Computed values

[r2SCAN+rVV10] Mn2Ni5Pd (space group I4/mmm): maximum local magnetic moment = 3.65 μB, volume magnetization μ_0M = 1.37 T, magnitude of the spin polarisation of the Fermi-level density of states = 32 %, energy gain of the FM state over the most stable alternative spin configuration = 117 meV per magnetic atom
[HSE06] cesium chromium fluoride CsCr2F6 (space group No. 74): maximum local magnetic moment = 3.14 μB, volume magnetization μ_0M = 0.55 T, energy gain of the FM state over the most stable alternative spin configuration = 0.0 meV per magnetic atom
[r2SCAN+rVV10] Cs2SnI2Cl2 (space group Fmm2): total magnetic moment per atom = 0.00 μB/atom
[HSE06] lithium strontium fluoride LiSrF3 (space group No. 167): calculated bandgap energy = 9.70 eV
[r2SCAN] intermetallic ScVRu2 (space group No. 225): total magnetic moment per atom = 0.00 μB/atom
[rev-vdW-DF2] PbLuAuSe3 (space group Cmc21): calculated bandgap energy = 1.01 eV
[r2SCAN+rVV10] AcTeI (space group No. 129): volume = 36.8 Å3/atom
[r2SCAN+U] MnSiB2O6 (space group No. 148): maximum local magnetic moment = 4.35 μB, volume magnetization μ_0M = 0.00 T